First-principles data

| formula | space group | functional | atomic volume [A^3/atom] |
|---|---|---|---|
| ScLiZnAl | F-43m | LDA | 15.1 |
| In5GaP4Sb2 | P3m1 | PBEsol | 27.4 |
| AgAl2S3I | Cm | r2SCAN+SOC | 24.6 |
| Li3LaAs2 | P-3m1 | LAK | 19.8 |